With WC, we obtain for Sc2C3N6 (space group C2/m, #12) a V/N of 10.7 Å^3/atom.
Calculations on CGe5Si2 (space group P3m1) with r2SCAN yield a V/N of 19.4 Å^3/atom.
Calculations on Al2S2Se (space group I4_1md, #109) (keeping the Ga2S2Se lattice) with r2SCAN yield an avg. NN distance rNN of 2.292 Å and a ⟨d⟩ from the Al site to its 4 NNs of 2.312 Å.
With HSE06, we obtain for ordered Mg0.2Hg0.4Cd0.4S (space group Imm2, #44) (remark: without LO-TO splitting) an ω_max(Γ) of 355 cm-1.
With r2SCAN, we obtain for PbCd2S3 (space group Imm2, #44) (+3% uniaxial strain parallel to [001]) (remark: without LO-TO splitting) an ω_max(Γ) of 286 cm-1.
With SevenNet-l3i5 (machine-learned potential), we obtain for MgTaAu2 (space group P4/mmm, #123) a frequency of the lowest Γ-point optical mode (negative values denote imaginary frequencies) of 61.60 cm-1.
Calculations on ordered In0.4Ga0.2Al0.4N (space group R3m, #160) (+1% uniaxial strain parallel to [1-100]) with LDA yield a calculated band gap of 0.84 eV.
Calculations on Ti6NbMoC4 (space group R3m, #160) with SevenNet-l3i5 (machine-learned potential) yield a bulk modulus B of 160 GPa.
With WC, we obtain for Ti3NbPd8 (space group Immm, #71) (remark: doubtful: it includes the strain energy of another functional's geometry) a ΔH_mix relative to NbPd2 (I4/mmm) and TiPd2 (I4/mmm) of -7.112 meV per atom.
With r2SCAN, we obtain for Y3Ni2Au (space group P4/mmm, #123) a density of states N(E) averaged over approximately EF ± 0.2 eV of 0.696 states/eV per atom.
Calculations on HfTi2Te6 (space group P-31m, #162) with vdW-DF3-opt1 yield a formation energy per atom of -0.75 eV per atom.
Calculations on Ba2V2Se2OF2 (space group I4/mmm, #139) (+1.5% uniaxial strain parallel to [100]) with AM05 (remark: not the ground state) yield a density of states N(E) averaged over approximately EF ± 0.2 eV of 0.530 states/eV per atom, a spin polarization near the Fermi level of 25.12 % and a largest on-site spin moment of 1.410 μ_B.
With PBEsol, we obtain for NaIrS2 (space group R3m) a bulk modulus B of 77 GPa.
Calculations on AgErS2 (space group R-3m) (on the lattice of KErS2) with WC yield a density of states N(E) averaged over approximately EF ± 0.2 eV of 4.076 states/eV per atom, an average band velocity magnitude at EF of 0.277 10⁵ m/s, a spin polarization near the Fermi level of -97.46 % and a largest on-site spin moment of 2.660 μ_B.
With r2SCAN+rVV10, we obtain for NbNi3Al4 (space group Pm, #6) a formation energy per atom of -0.42 eV per atom.
Calculations on GePTe3 (space group R-3, #148) with r2SCAN+D3(BJ) (remark: doubtful: it relaxed to a cell whose proportions differ from the given one's by over 8%) yield a CBM effective mass of 0.33 m₀.